Calculated properties

| Formula | Symmetry | Case | Theory | Remark | Result |
|---|---|---|---|---|---|
| InGaZnO4 | P2/m, #10 | V_{O}-Sn_{Ga} associate, cation-ordered model, O sublattice site surrounded by 2 Ga + 2 Zn at 1.99 Å on average, spin moment 0 μB at charge +3 and 1 μB at charge +2, higher-energy local minimum at charge +3 | DFT (r2SCAN) | one charge is never the lowest (negative U); the pair isn't bound at some charges; one charge would lose its carrier to a band; this method missed its lab check | transition level above valence band (+3/+2) -0.06 eV; transition level below conduction band (+3/+2) 1.86 eV |
| the reaction MoO2NBr* → MoO2N* + Br* on Mo/N-terminated β-Mo2N(001) | - | - | r2SCAN+rVV10//rev-vdW-DF2 | this method puts whole depositions too far uphill | reaction energy (each species adsorbed separately) -0.29 eV |
| the gas-phase dissociation SiCl3(OH) → SiCl2(OH) + Cl | - | - | PBE0-D3(BJ)//ωB97X-D3(BJ) | not checked against measurements | bond dissociation energy at 0 K 4.68 eV |
| Ta vacancy (V_Ta) in amorphous Ru37Ta37N26 | - | mean across local environments, one per site | PBEsol on r2SCAN geometries | not checked against measurements; a learned potential made the glass; only 2 sites gave a value; sites were chosen for an easy hop of the host's atom | barrier for a neighbouring Ta atom to hop in 1.55 eV |
| a 6-atom Cu cluster on bare monoclinic HfO2(-111) | - | unreacted with the surface | r2SCAN+rVV10 | this method missed its lab check | energy of the heaped or upright form less the flat-lying form 0.48 eV |
| amorphous phase of In-Ga-Zn-O with 1:3:6 cation stoichiometry | - | Ga atom (bonded to 4 O; 3.54 Å from the defect) at an O vacancy holding one H (charge -1; as H on metal; the missing O was bonded to 1 Ga and 3 Zn; nearest metals Ga at 1.7 Å, Zn at 2.0 Å, Zn at 2.7 Å, Zn at 3.1 Å and Zn at 3.2 Å) | LAK on r2SCAN geometries | such values missed their lab check; a learned potential made the glass; it may ionize in a larger cell; metals trap two of the electrons, and in HSE06 such forms are almost never as stable as charge +1 | quadrupole coupling C_Q of ⁷¹Ga 10.3 MHz |
| an isolated pair of neutral Mn and Se atoms | - | lowest electronic state found, spin-unrestricted | scalar-relativistic r2SCAN | - | expectation value of S² (0.6 Å apart) 0.76; expectation value of S² (0.7 Å apart) 3.76; expectation value of S² (0.8 Å apart) 3.76; expectation value of S² (0.9 Å apart) 3.76; expectation value of S² (1 Å apart) 3.76; expectation value of S² (1.1 Å apart) 8.76 |
| anatase (TiO2) | - | Bi_{Ti} | hybrid DFT (HSE06) | this method missed its lab check | highest stable charge 1 e; lowest stable charge -1 e |
| F on O's site in amorphous In-Ga oxide (In:Ga = 2:1) | - | charge -1, as a fluoride ion, with two electrons trapped near it, with F bonded to Ga at 2.03 Å, In at 2.12 Å | DFT (r2SCAN) | a learned potential made the glass | highest harmonic wavenumber of the defect's atoms, with the host held 431 cm-1; Bader charge of that F -0.81 e |
| CaPtCd | Pnma, #62 | structure optimized with r2SCAN, axes chosen so that c > a > b | r2SCAN + SOC | - | ballistic conductance per area (across the (001) plane) 0.384 ×10¹⁵ S/m²; ballistic conductance per area (across the (100) plane) 0.363 ×10¹⁵ S/m²; ballistic conductance per area (across the (010) plane) 0.370 ×10¹⁵ S/m²; ballistic conductance per area (across the (110) plane) 0.400 ×10¹⁵ S/m²; ballistic conductance per area (across the (101) plane) 0.368 ×10¹⁵ S/m²; ballistic conductance per area (across the (011) plane) 0.393 ×10¹⁵ S/m² |
| isolated neutral Ir–Ir diatomic system | - | lowest-energy state found, classical scattering from the repulsive branch, as a function of c.m. collision energy | scalar-relativistic ωB97M-V | not checked against measurements | momentum-transfer cross section (at 100 eV) 5.24 Å²; momentum-transfer cross section (at 300 eV) 3.64 Å²; momentum-transfer cross section (at 1000 eV) 2.23 Å²; momentum-transfer cross section (at 3000 eV) 1.32 Å² |
| hcp Ru (10-11)[1-210] symmetric tilt grain boundary containing In | - | Γ = 1/0.66 atoms/nm² | RPBE | only its sign in r2SCAN was checked against measurements | Rice-Wang change in the work of separation per solute atom (negative if embrittling) (solute left where the cleavage finds it) -1.84 eV |
| BiAlO3 perovskite | - | R3c, stress-free, axes a_pc ≤ b_pc ≤ c_pc | DFT-PBEsol | not checked against measurements; the cell is polar, so this may be a frozen ferroelectric's response | ionic polarization from formal charges 50.2 μC/cm² |
| amorphous Ga-Zn oxide (Ga:Zn = 1:1) | - | Ga atom (bonded to 5 O; to 4 O without the defect; 3.78 Å from the defect) at an O vacancy (charge 0; the missing O was bonded to 1 Ga and 3 Zn; nearest metals Zn at 1.5 Å, Ga at 1.7 Å, Zn at 1.8 Å, Zn at 2.5 Å and Ga at 3.3 Å) | DFT (r2SCAN) | such values missed their lab check; a learned potential made the glass | quadrupole coupling C_Q of ⁷¹Ga -26.4 MHz; field-gradient asymmetry η 0.56 |
| amorphous indium-gallium oxide (1:2 In:Ga) | - | In atom (bonded to 6 O; 2.95 Å from the defect) at interstitial H (charge +1; as a hydroxyl; nearest metals Ga at 2.4 Å, Ga at 2.5 Å, In at 2.6 Å, In at 2.9 Å and In at 3.1 Å) | DFT (r2SCAN) | not checked against measurements; a learned potential made the glass; without the cell's charged background, about 0.2 eV higher per unit of positive charge; with the core hole its sign may differ | initial-state In 1s binding-energy shift (relative to its element's mean in the defect-free film) -0.10 eV; initial-state In 1s binding-energy shift (relative to the same atom without the defect) -0.04 eV |
| the gas-phase reaction SiCl(OiPr)3 → SiCl(OiPr)2 + OiPr | - | - | a collision-limit estimate on CCSD(T)//PBE0-D3(BJ) | not checked against measurements | log10 of an upper bound on the high-pressure rate constant in s⁻¹ (200 °C) -37.4; log10 of an upper bound on the high-pressure rate constant in s⁻¹ (300 °C) -27.2; log10 of an upper bound on the high-pressure rate constant in s⁻¹ (400 °C) -20.0 |